Computed values

r²SCAN predicts that Sn3Se4 [R-3m, #166] has a density of states within about 0.4 eV of the Fermi level of 0.414 states/eV per atom.

DFT-LDA predicts that Pt4NiAu [P4/mmm] has a density of states within about 0.4 eV of the Fermi level of 1.322 states/eV per atom, a spin polarisation near the Fermi level of -10.81 % and a largest spin moment on one atom of 0.526 μB.

GGA-PBEsol predicts that a neutral In-on-Ta antisite (InTa) in TaNi6In [P4/mmm, #123] (32-atom cell) has a density of states within about 0.4 eV of the Fermi level of 0.782 states/eV per atom.

r2SCAN+rVV10 gives Zn substituting for Co in Co4PdSe8 [I-4m2] (1 in 8) a density of states within about 0.4 eV of the Fermi level of 0.554 states/eV per atom.

GGA-PBEsol gives a neutral Ge vacancy in NaAuGe [Imm2] (24-atom cell) a density of states within about 0.4 eV of the Fermi level of 0.310 states/eV per atom.

GGA-PBEsol gives a neutral Fe vacancy (next to 8 Fe) in Fe8Co [I4/mmm] (27-atom cell) a density of states within about 0.4 eV of the Fermi level of 0.893 states/eV per atom, a spin polarisation near the Fermi level of 11.21 %, a net spin moment of the cell of 58.7 μB and a largest spin moment on one atom of 2.611 μB.

HSEsol predicts that a neutral Sb monovacancy (VSb) in Cu3SbSe4 [P-43m, #215] (32-atom cell) has a density of states within about 0.4 eV of the Fermi level of 0.434 states/eV per atom.

GGA-PBEsol predicts that a neutral Cr monovacancy (VCr) in CrPt2Pd [P4/mmm, #123] (32-atom cell) has a density of states within about 0.4 eV of the Fermi level of 1.191 states/eV per atom, a spin polarisation near the Fermi level of 47.98 %, a net spin moment of the cell of 16.57 μB and a largest spin moment on one atom of 2.721 μB.

GGA-PBEsol predicts that substitutional Nb on the Ti site (NbTi) (14-fold site) in Ti6Ga2C [P-62m, #189] (1 in 18) has a density of states within about 0.4 eV of the Fermi level of 0.893 states/eV per atom.

r2SCAN+rVV10 gives substitutional Fe on the Nb site (FeNb) (4-fold site) in Nb3Si2 [P4/mbm, #127] (16.7% Fe) a density of states within about 0.4 eV of the Fermi level of 0.516 states/eV per atom, a spin polarisation near the Fermi level of -6.17 %, a net spin moment of the cell of 3.334 μB and a largest spin moment on one atom of 2.904 μB.

GGA-PBEsol predicts that Ca4Ag3Bi8 [P-4m2, #115] has a density of states within about 0.4 eV of the Fermi level of 0.569 states/eV per atom.

r2SCAN+SOC gives Pt2Pd5 [C2/m, #12] a density of states within about 0.4 eV of the Fermi level of 1.522 states/eV per atom.

HISS gives substitutional Sn on the Sb site (SnSb) in PdPtSb2 [P-3m1, #164] (1 in 18) a density of states within about 0.4 eV of the Fermi level of 0.350 states/eV per atom.

r2SCAN-L predicts that Y4AsTe3 [Cmmm, #65] has a density of states within about 0.4 eV of the Fermi level of 0.463 states/eV per atom.

GGA-PBEsol gives ScPt2Sn [P63/mmc, #194] a density of states within about 0.4 eV of the Fermi level of 0.426 states/eV per atom.

r²SCAN gives substitutional Pd on the Ni site (PdNi) (11-fold site) in YNi2Zn [Pmma, #51] (25% Pd) a density of states within about 0.4 eV of the Fermi level of 0.659 states/eV per atom.

MS-PBEl gives IrAl3 [P63/mmc, #194] a density of states within about 0.4 eV of the Fermi level of 0.226 states/eV per atom.

HSE predicts that Sn substituting for Ir in La5Ir2O12 [C2/m] (1 in 4) (remark: doubtful: a missing or small moment may come from starting with too little spin, or none) has a density of states within about 0.4 eV of the Fermi level of 0.115 states/eV per atom.

r²SCAN predicts that substitutional La on the Y site (LaY) (15-fold site) in Y5Sb3 [P63/mcm, #193] (1 in 20) has a density of states within about 0.4 eV of the Fermi level of 0.732 states/eV per atom.

optB88-vdW gives In substituting for Ge (site 2 of 3) in SnGe3Si10 [R3m] (1 in 9) a density of states within about 0.4 eV of the Fermi level of 0.082 states/eV per atom.

HSE gives Mo3Ir [Pm-3n] a density of states within about 0.4 eV of the Fermi level of 0.898 states/eV per atom.

r²SCAN predicts that a neutral Pd vacancy (site 3 of 5) in CrPd14Ga [P4/mmm] (32-atom cell) has a density of states within about 0.4 eV of the Fermi level of 1.190 states/eV per atom, a spin polarisation near the Fermi level of 23.59 % and a largest spin moment on one atom of 3.464 μB.

rev-vdW-DF2 predicts that Nb substituting for Al (6-fold site) in Pt2Al3 [P-3m1] (1 in 18) has a density of states within about 0.4 eV of the Fermi level of 0.270 states/eV per atom.

HSE predicts that substitutional In on the Cu site (InCu) in L12 PdCu3 (1 in 24) has a density of states within about 0.4 eV of the Fermi level of 0.193 states/eV per atom.